Simulation summary

Mn4Si7 [P-4c2], interstitial N / r²SCAN (remark: for that concentration alone, with the framework broken) / single-atom nitrogen binding energy in the host -1.83 eV
Cu4Si [I4/m], N(i) center / r²SCAN / single-atom nitrogen binding energy in the host -1.59 eV / volume change on inserting one N atom 10.6 Å³ / change in total magnetic moment of the cell on adding one N atom 0.00 Bohr magnetons
pentaniobium trisilicide [P63/mcm], N(i) center / GGA-PBEsol / single-atom nitrogen binding energy in the host 4.09 eV / volume change on inserting one N atom -1.0 Å³ / change in total magnetic moment of the cell on adding one N atom 0.00 Bohr magnetons
Cu8Si [I4/mmm], interstitial N / r²SCAN / single-atom nitrogen binding energy in the host -1.39 eV / volume change on inserting one N atom 9.6 Å³ / change in total magnetic moment of the cell on adding one N atom 0.00 Bohr magnetons
ordered Ge0.5Si0.5S2 [I-4], N(i) center / r²SCAN (remark: with the framework broken) / single-atom nitrogen binding energy in the host -2.09 eV
GaTa3C [Cmcm], N(i) center / revTPSS / single-atom nitrogen binding energy in the host 0.24 eV / volume change on inserting one N atom 7.7 Å³ / change in total magnetic moment of the cell on adding one N atom 0.00 Bohr magnetons
Zr2GeN [P63/mmc], N(i) center / r²SCAN / single-atom nitrogen binding energy in the host 0.82 eV / volume change on inserting one N atom 6.7 Å³ / change in total magnetic moment of the cell on adding one N atom 0.00 Bohr magnetons
Zr8ZnN4 [I4/m], N(i) center / r²SCAN / single-atom nitrogen binding energy in the host 3.12 eV / volume change on inserting one N atom 1.2 Å³ / change in total magnetic moment of the cell on adding one N atom 0.00 Bohr magnetons
Hf2Ti3Si4 [P21/c], interstitial N / r²SCAN / single-atom nitrogen binding energy in the host 0.84 eV / volume change on inserting one N atom 6.8 Å³ / change in total magnetic moment of the cell on adding one N atom 0.00 Bohr magnetons
Ti2SiC [P63/mmc], interstitial N / r²SCAN (remark: sensitive to the k-mesh) / single-atom nitrogen binding energy in the host 1.25 eV
Ru7B3 [P63mc], N(i) center / r²SCAN / single-atom nitrogen binding energy in the host -1.76 eV / volume change on inserting one N atom 9.6 Å³ / change in total magnetic moment of the cell on adding one N atom 0.00 Bohr magnetons
Ca2Hf7O16 [R-3], interstitial N / r²SCAN / single-atom nitrogen binding energy in the host -3.81 eV / volume change on inserting one N atom 8.6 Å³ / change in total magnetic moment of the cell on adding one N atom 1 Bohr magnetons
Ti6CO2 [P-31m], N(i) center / r²SCAN / single-atom nitrogen binding energy in the host 3.71 eV / volume change on inserting one N atom 2.5 Å³ / change in total magnetic moment of the cell on adding one N atom 0.00 Bohr magnetons
GaTa2C MAX phase [P63/mmc], N(i) center / r²SCAN / single-atom nitrogen binding energy in the host 0.61 eV / volume change on inserting one N atom 5.0 Å³ / change in total magnetic moment of the cell on adding one N atom 0.00 Bohr magnetons
In8PdCa2 [P4/mmm], N(i) center / r²SCAN / single-atom nitrogen binding energy in the host -0.27 eV / volume change on inserting one N atom 3.9 Å³ / change in total magnetic moment of the cell on adding one N atom 0.00 Bohr magnetons
Co6FeMn [Amm2], N(i) center / r²SCAN / single-atom nitrogen binding energy in the host -0.79 eV / volume change on inserting one N atom 6.8 Å³ / change in total magnetic moment of the cell on adding one N atom -1.02 Bohr magnetons
Ta5Ge3 [I4/mcm], interstitial N / GGA-PBEsol / single-atom nitrogen binding energy in the host 0.40 eV / volume change on inserting one N atom 10.4 Å³ / change in total magnetic moment of the cell on adding one N atom 0.00 Bohr magnetons
Al4Sr [I4/mmm], N(i) center / r²SCAN (remark: in a cell of 15 atoms) / single-atom nitrogen binding energy in the host 1.24 eV / volume change on inserting one N atom 13.3 Å³
Cu4UThSi4 [P4/mmm], N(i) center / r²SCAN / single-atom nitrogen binding energy in the host 0.32 eV / volume change on inserting one N atom 4.8 Å³ / change in total magnetic moment of the cell on adding one N atom 0.16 Bohr magnetons
FeCo10B3 [Fm-3m], interstitial N / r²SCAN / single-atom nitrogen binding energy in the host -0.90 eV / volume change on inserting one N atom 5.0 Å³ / change in total magnetic moment of the cell on adding one N atom -1.02 Bohr magnetons
MgRu2O6 [P42/mnm], interstitial N / r²SCAN / single-atom nitrogen binding energy in the host -3.69 eV / volume change on inserting one N atom 10.7 Å³ / change in total magnetic moment of the cell on adding one N atom 1 Bohr magnetons
Rh4YGe6 [I-42m], N(i) center / r²SCAN / single-atom nitrogen binding energy in the host -1.15 eV / volume change on inserting one N atom 6.5 Å³ / change in total magnetic moment of the cell on adding one N atom 0.00 Bohr magnetons
SnBeAg2Te4 [I-42m], N(i) center / r²SCAN+rVV10 / single-atom nitrogen binding energy in the host -1.78 eV / volume change on inserting one N atom 2.2 Å³ / change in total magnetic moment of the cell on adding one N atom 0.00 Bohr magnetons
CuMg2Sc [I4/mmm], N(i) center / r²SCAN / single-atom nitrogen binding energy in the host 2.69 eV / volume change on inserting one N atom -5.4 Å³ / change in total magnetic moment of the cell on adding one N atom 0.00 Bohr magnetons
Al5Ge [Cmmm], interstitial N / r²SCAN / single-atom nitrogen binding energy in the host 1.09 eV / volume change on inserting one N atom 12.1 Å³ / change in total magnetic moment of the cell on adding one N atom 0.00 Bohr magnetons
Nb3C [Pmmn], interstitial N / r²SCAN / single-atom nitrogen binding energy in the host 1.91 eV / volume change on inserting one N atom 5.2 Å³ / change in total magnetic moment of the cell on adding one N atom 0.00 Bohr magnetons
Rh6Sc2P [Fm-3m], N(i) center / r²SCAN / single-atom nitrogen binding energy in the host -0.77 eV / volume change on inserting one N atom 6.7 Å³ / change in total magnetic moment of the cell on adding one N atom 0.00 Bohr magnetons
L10 PtCo [P4/mmm], N(i) center / r²SCAN / single-atom nitrogen binding energy in the host -1.72 eV / volume change on inserting one N atom 6.9 Å³ / change in total magnetic moment of the cell on adding one N atom 0.09 Bohr magnetons
Cu5Ge2 [Cmcm], interstitial N / r²SCAN (remark: sensitive to the k-mesh, with the framework broken) / single-atom nitrogen binding energy in the host -1.88 eV
Nb3B2 [P4/mbm], interstitial N / GGA-PBEsol (remark: sensitive to the k-mesh) / single-atom nitrogen binding energy in the host 0.24 eV
Gd4CaO7 [P-1], N(i) center / r²SCAN (remark: with one O atom pushed out of its site) / single-atom nitrogen binding energy in the host -3.17 eV / volume change on inserting one N atom 4.8 Å³
SnPb3Te4 [P4/mmm], N(i) center / r²SCAN+rVV10 / single-atom nitrogen binding energy in the host -2.16 eV / volume change on inserting one N atom 15.3 Å³ / change in total magnetic moment of the cell on adding one N atom 0.00 Bohr magnetons